Simulation summary

zinc monoxide, Ni-on-Zn substitution, charge 0, spin 1, about Cs symmetry, nucleus: O with 3 Zn at 1.96 to 1.97 Å and 1 Ni at 1.99 Å, 1.99 Å from the atom with the most spin by PBEsol on HSE06 geometries -> ¹⁷O quadrupole coupling constant 0.44 MHz, spin density integrated over the atom's Voronoi cell 0.102 electrons
amorphous In-Ga oxide (In:Ga = 1:1), Ga atom (bonded to 4 O; 3.38 Å from the defect) at interstitial H (charge +1; as a hydroxyl; nearest metals In at 2.5 Å, In at 2.6 Å, In at 2.7 Å, Ga at 2.8 Å and Ga at 2.8 Å) by HSE06 on r²SCAN geometries (remark: such values missed their lab check; a learned potential made the glass; includes a lasting rearrangement of the glass; the sign means little, as η is near 1) -> ⁷¹Ga quadrupole coupling constant (C_Q) 19.4 MHz
(SH + H)/Ge(100)-(2×1) with one pair on every dimer and all pairs oriented alike along the row, band of the torsion of SH bonded to Ge (one mode per cell) at the reacting site after the step S-H* + Hf(NMe2)4 → S-Hf(NMe2)3* + HNMe2, simulation cell of 1.3 nm² by r²SCAN+rVV10 (remark: the product may have lower forms) -> harmonic frequency ω 358 cm^-1, harmonic wavenumber after deuteration (H → D) 263 cm^-1
HfF$_4$(100) facet, ligand transfer F* + SiCl4 → Cl* + SiFCl3, which hands Cl to a top Hf atom (originally bonded to 6 F; already with 1 Cl in place of as many F), cell area 1.52 nm² by RPBE//r²SCAN+rVV10 (remark: not checked against measurements) -> adsorption energy of the unreacted molecule (negative = exothermic) 0.66 eV, ΔE$_r$ from isolated reactants to desorbed products 0.48 eV, reaction energy before product desorption, relative to the separated reactants 0.93 eV, energy to desorb the gaseous product -0.45 eV
reaction CoCp(CO)2* → Co(cyclo[CCHCHCHCH])(CO)2* + H* on Si-terminated CoSi2(111) precovered with 6.1 Co per nm², A = 1.49 nm² by harmonic transition-state theory on optB88-vdW//rev-vdW-DF2 (remark: the same calculation in rev-vdW-DF2 missed its lab check on clean surfaces' barriers; an adsorbed state may be short-lived; it may split as it lands; may be too fast, as any rise to the separated fragments isn't counted) -> log10(k$_f$/s⁻¹) at 200 °C 5.9, log10(k$_f$/s⁻¹) at 300 °C 7.1, log10(k$_f$/s⁻¹) at 400 °C 8.0
Pt(111)-(2×2)-O (θ = 1/4, fcc sites), C atom (in C9H15Pt; bonded to H, 2 C and Pt; one of 3 alike) of the adsorbed product of the step Pt(MeCp)Me3 → C9H15Pt* + H* (Pt(MeCp)Me3 dissociates at a C-H bond of the ring's methyl), surface coverage 0.94 nm⁻² by r²SCAN on r²SCAN+rVV10 geometries (remark: the program warned about the relaxation's electronic state; the product may have lower forms) -> Bader effective charge of carbon in the ground state -0.10 e, Bader charge of C with the core hole (hole charge included) -1.23 e, core-hole-induced increase in the adsorbate's Bader electron count (overestimates CT) 0.70, range of initial-state C 1s core-level shifts among like atoms (max − min) 0.09 eV
a Ga dangling bond (backed by three N) with Mg in place of the Ga near the interface of Al2SiO5 on GaN(0001), 0.8 Å into the GaN from interface 1, the Ga face, (0001), of GaN against Al2SiO5 by r²SCAN (remark: one site in one model; shallow levels aren't counted) -> stable charge from the valence band maximum to the conduction band minimum of GaN 0.00 e
interstitial Ti in amorphous AlN, charge 0 e, most stable site in each amorphous cell, cell-averaged by HSE06 on r²SCAN geometries (remark: not checked against measurements; a learned potential made the glass) -> solution energy relative to an isolated Ti atom -3.47 eV
Ru(0001) with 1 ML of H in fcc sites, C atom (in a molecule with no bond to the surface; bonded to 3 H and C; one of 2 alike) of intact adsorbed AlMe2(OiPr), surface coverage 0.99 nm⁻² by PBEsol ΔSCF on r²SCAN+rVV10 geometries (remark: its lab check passed, but had no case like this; at best metastable, as a reacted form is lower) -> C 1s BE (vs. E$_F$, one-point calibration to experiment) 283.96 eV
InGaZnO$_4$ (amorphous, low density, 5.53 g/cm³), O atom (of a hydroxyl; neighbours Zn at 2.05 Å (which has 4 O), In at 2.12 Å (5 O); H at 0.967 Å; 0.97 Å from the defect) at interstitial H (charge +1; as a hydroxyl; nearest metals In at 2.5 Å, Zn at 2.6 Å, Zn at 2.8 Å, Ga at 2.9 Å and Zn at 3.2 Å), broadening = 1 eV, energy calibrated to expt. ZnO peak by r²SCAN with a full core hole (remark: such values missed their lab check; a learned potential made the glass) -> oxygen K-edge photoabsorption onset (defined by σ reaching 0.25 Mb) 532.82 eV, centroid energy of the O K-edge absorption spectrum between 528 and 548 eV 539.10 eV, energy of the 1st of 4 peaks in the oxygen K-edge X-ray absorption spectrum 535.1 eV, O K-edge XAS peak position (peak 2 of 4) 537.7 eV, position of the 3rd of 4 oxygen K-edge X-ray absorption peaks 540.5 eV, photon energy of the 4th of 4 absorption maxima at the oxygen K edge 546.7 eV
α-cristobalite SiO$_2$(101) with 4.9 single silanols per nm² after addition of 4.9 HCl per nm², recoil ejection of HCl from the surface, kick to the intact HCl along the outward normal, no covalent anchoring, H sitting 0.34 Å lower than the highest atom, cell area 1.63 nm², 0 K by HSE06 on r²SCAN geometries (remark: not checked against measurements) -> unrelaxed removal energy of neutral HCl (all atoms fixed) 0.53 eV
TiSi (Pnma), added W atom, having taken the site of one Si, which it pushed off by r²SCAN -> q$_{Bader}$(W) -0.49 e, μ(W) 0 μ_B, Ω$_{rel}$ 25.6 Å^3, nearest W–Si separation 2.36 Å, nearest W–Ti separation 2.52 Å
vanadium trialuminide (I4/mmm, tetragonal), (101) cleavage, D0₂₂, cleaved between planes 0.85 Å apart, Al-terminated on both sides by r²SCAN -> surface broken bond density D$_b$ 59.1 per nm², longitudinal stiffness coefficient C$_{nnnn}$ along the plane normal n 259 GPa
Zn4SeS3 (P-43m), interstitial Mn, an ordered alloy by r²SCAN with HSE06 band edges (remark: a lower state may be missing) -> zero-phonon line for hole capture in charge state +1 1.96 eV, reorganisation energy λ for hole capture by a centre of charge +1 0.91 eV, mean energy of the phonons coupled to hole capture by a centre of charge +1 24 meV, Huang–Rhys factor S (lower bound, hole capture, q = +1) 38.4, crossing-point barrier for nonradiative multiphonon hole capture by the center in charge state +1 0.31 eV, PL FWHM (300 K, hole capture, initial charge +1) 0.53 eV
4H-carborundum, pair made of a Be-on-Si substitution and a S-on-C substitution, 4H polytype, charge 0, on the C site with 4 Si at 1.89 Å and the Si site with 4 C at 1.89 to 1.90 Å, atom: S with 1 Be at 2.12 Å and 3 Si at 2.16 to 2.17 Å, part of the defect by HSE06 ΔSCF on r²SCAN geometries (remark: such values missed their lab check, which had only other elements) -> S 2p core-level shift with respect to S_C in the +2 charge state -1.34 eV
a-InGaZnO (In:Ga:Zn = 3:2:1), In atom (bonded to 5 O; to 6 O without the defect; 2.88 Å from the defect) at an O vacancy holding one H (charge -1; as H on metal; the missing O was bonded to 2 In and 2 Ga; nearest metals Ga at 1.7 Å, Ga at 1.9 Å, In at 2.9 Å, In at 3.4 Å and In at 3.4 Å) by r²SCAN (remark: not checked against measurements; a learned potential made the glass; it may ionize in a larger cell; metals trap two of the electrons, and in HSE06 such forms are almost never as stable as charge +1; includes a lasting rearrangement of the glass; without the cell's charged background, about 0.2 eV higher per unit of positive charge; with the core hole its sign may differ) -> In 1s binding energy shift in the initial-state approximation, relative to the In mean in the pristine film 0.61 eV, In 1s binding energy shift without final-state effects, relative to the same atom in the absence of the defect 0.54 eV
Sb-site-doped GaSb (F-43m) with 5.5×10²⁰ Se atoms per cm³ (3.12% of that sublattice), neutral dopant repeated periodically, cell clamped at the dopant-free r2SCAN+rVV10 lattice, SO coupling ignored by LAK on r²SCAN geometries (remark: the same calculation in HSE06 missed its lab check; the sampled k-points may miss some valleys) -> optical gap widening in a charged cell of the undoped host with as many extra electrons and a uniform positive background 0.494 eV, optical effective mass of the undoped host with the same number of electrons added in a jellium background 0.178 m_0, unscreened plasma frequency of the undoped host with the same number of electrons in a jellium background 2.06 eV
bixbyite In2O3 (Ia-3), Co on In's site, S6-symmetric In site, charge +1, 1 unpaired electron, no free-carrier scattering, 1e20 defects/cm³ by r²SCAN + T-matrix and Boltzmann transport (remark: this method missed its lab check on dopants that give free carriers; the defect's scattering is probably a little low; leaves out scattering by the defect's spin or reorientation; the change in the bonds probably reaches beyond the atoms calculated) -> phonon thermal conductivity at 200 K 21.0 W m⁻¹ K⁻¹, phonon thermal conductivity at 400 K 9.22 W m⁻¹ K⁻¹, phonon thermal conductivity at 600 K 6.16 W m⁻¹ K⁻¹
nitrogen dangling bond with three Ga neighbours plus an added F atom, near the interface of Si$_3$N$_4$ grown on the polar faces of GaN, 1.1 Å into the GaN from its (000$\bar{1}$) nitrogen-face interface with Si$_3$N$_4$ (interface 2) by HISS (remark: one site in one model; a lower structure may be missing; the passivant doesn't stay bonded at the defect; the defect moves or rebonds away from this site; a nearby site is lower; a lower state of another sort isn't counted; its depth differs with its charge; the same calculation in HSE06 missed its lab check) -> 0/-1 CTL relative to the GaN VBM 1.14 eV
Ta$_2$AlC (P6$_3$/mmc, hexagonal), Mg-on-Ta substitution by PBEsol on r²SCAN geometries (remark: not checked against measurements) -> heat of solution of magnesium (references: bulk Mg and bulk Ta) 1.69 eV
clean (10$\bar{1}$0)-oriented Al$_{0.5}$Ga$_{0.5}$N surface, reaction Ga(CH3)3(g) → Ga(CH3)2* + CH3* (dissociative adsorption; Ga(CH3)2 goes to the N atom and CH3 to the Ga atom) at two bonded surface atoms (bare Ga and bare N), surface supercell of 1.27 nm² by r²SCAN+rVV10 (remark: this method missed its lab check on barriers; no saddle was found; one random arrangement of the alloy; the barrier from the intact adsorbed state is unknown) -> ΔE‡ (from the start of the path) 0.00 eV
gallium(III) antimonide, vanadium-on-Ga substitution, overall spin moment 2 μB when the defect charge is 0, 3 μB when it is -1 by HSE06 + one-dimensional multiphonon theory (remark: from an extrapolated curve; such values missed their lab check badly, and real capture can be far faster) -> electron capture cross section by direct multiphonon emission at 300 K for the defect in charge state 0 5e-16 cm², electron capture cross section by direct multiphonon emission at 150 K for the defect in charge state 0 3.1e-16 cm², electron capture cross section by direct multiphonon emission at 450 K for the defect in charge state 0 5.1e-16 cm², direct multiphonon rate coefficient for electron capture at T = 300 K into the defect with initial charge q = 0 3.1e-08 cm³/s, local Arrhenius activation energy of the electron-capture cross-section σ$_n$ at about 300 K, trap charge 0 before capture 0.01 eV
gaseous SeMe(tBu)⁺, doublet, cation of: (tert-butyl)(methyl)selenium by ωB97X-D3(BJ) -> shortest distance from the central selenium atom to a ligand carbon atom 1.908 Å, maximum centre-to-ligand Se–C distance 1.972 Å, ∠C–Se–C 103 deg
gaseous LaCp2Br, name: bromobis(cyclopentadienyl)lanthanum by G0W0@ωB97X-D3(BJ)//ωB97X-D3(BJ) (remark: not checked against measurements) -> ionisation energy of occupied level 1, counted from the highest, degenerate levels grouped 8.5 eV, ionisation energy of occupied level 2, counted from the highest, degenerate levels grouped 8.7 eV, ionisation energy of occupied level 3, counted from the highest, degenerate levels grouped 8.9 eV, ionisation energy of occupied level 4, counted from the highest, degenerate levels grouped 9.2 eV, ionisation energy of occupied level 5, counted from the highest, degenerate levels grouped 9.7 eV, ionisation energy of occupied level 6, counted from the highest, degenerate levels grouped 10.1 eV
diffusion of a vacancy on the Rh sublattice along the Σ3 [1$\bar{1}$0] symmetric tilt GB with a (111) boundary plane in CsCl-type RhAl by PBEsol (remark: not checked against measurements) -> segregation energy of the defect from the RhAl lattice interior (negative = trapped at the boundary) -0.11 eV
MoOI$_2$ adsorbed on tetragonal MoSi$_2$(110) with mixed Mo/Si termination by r²SCAN+rVV10//rev-vdW-DF2 (remark: the same calculation in rev-vdW-DF2 missed its lab check on binding energies) -> ΔG$_{ads}$ (harmonic approximation, 200 °C, 10 Pa) -3.71 eV, ΔG$_{ads}$ (harmonic approximation, 300 °C, 10 Pa) -3.38 eV, ΔG$_{ads}$ (harmonic approximation, 400 °C, 10 Pa) -3.07 eV
bare Si0.5Ge0.5(100), with buckled dimers (p(2×2)), surface Si atom (bonded to Si and 2 Ge, and to C of the adsorbate; 0.5 Å below the adsorbate-free surface's top heavy atom) beside intact adsorbed RuCp2, coverage 0.82 per nm² by r²SCAN ΔSCF on r²SCAN+rVV10 geometries (remark: its lab check passed, but had no case like this; one random arrangement of the alloy; partly dissociated, with a bond stretched by over 18%) -> binding energy E$_b$ of the silicon 2p3/2 level with respect to the vacuum level of the surface without adsorbates (calibrated to one measured line) 104.16 eV, ΔE$_B$(Si 2p3/2) relative to the substrate line -0.05 eV, Si 2p3/2 XPS shift due to initial-state effects, measured from the substrate's own peak -0.12 eV, screening component of the substrate-referenced silicon 2p3/2 binding-energy shift 0.07 eV
gas-phase dissociation ScCl3(NCMe)⁻ (rearranged) → ScCl2(NCMe) + Cl⁻, NCMe: acetonitrile by ωB97M-V//ωB97X-D3(BJ) (remark: not checked against measurements) -> energy change on dissociation at 0 K 2.86 eV
a-InGaZnO (In:Ga:Zn = 1:4:1), Ga atom (neighbours O at 1.78, 1.86 and 1.89 Å; H at 1.53 Å; nearest metal Zn at 3.21 Å; 1.53 Å from the defect) at an O vacancy holding one H (charge -1; as H on metal; the missing O was bonded to 3 Ga; nearest metals Ga at 1.6 Å, Ga at 1.7 Å, Ga at 2.1 Å, Ga at 3.4 Å and Ga at 3.5 Å) by LAK ΔSCF on r²SCAN geometries (remark: not checked against measurements; a learned potential made the glass; metals trap two of the electrons, and in HSE06 such forms are almost never as stable as charge +1; without the cell's charged background, about 0.2 eV higher per unit of positive charge) -> Ga 2p binding energy relative to the average for gallium in the defect-free film -0.53 eV
the intermediate in the aqueous cleavage of the Sn-O bond of Sn(OH)3-OGa(OH)2(H2O) (a cluster model of an oxide of In, Ga, Zn or Sn, such as IGZO or ITO) by H3PO4, 3 further explicit waters, etchant at 1 mol/L, a path on which the metal first binds the new group; at this point: with the bond whole and a new group other than water on the metal by B3LYP-D4/C-PCM -> internuclear distance of the scissile Sn–O bond to the leaving group 2.134 Å
amorphous GaZnO_x (Ga/Zn = 1/2), Zn atom (bonded to 4 O; 3.01 Å from the defect) at interstitial H (charge -1; as H on metal; nearest metals Zn at 1.6 Å, Ga at 2.9 Å, Zn at 3.0 Å, Zn at 3.2 Å and Ga at 3.4 Å) by r²SCAN (remark: such values missed their lab check; a learned potential made the glass; usually not the lowest form at this charge; the sign means little, as η is near 1) -> ⁶⁷Zn quadrupolar coupling constant C_Q -23.9 MHz, electric field gradient asymmetry parameter 0.90
the aqueous cleavage of the Si-N bond of Si(NHSiH3)2F-NHSiH3 (a cluster model of silicon nitride) by HF with H3O⁺, 3 further explicit waters, etchant at 1 mol/L, its parts already together, associative path by PBE0-D3(BJ)/SMD//B3LYP-D4 (remark: this method missed its lab check) -> relative free energy at 25 °C of the adduct formed as the second intermediate, with the sum of the isolated reactants set to zero -14.4 kJ/mol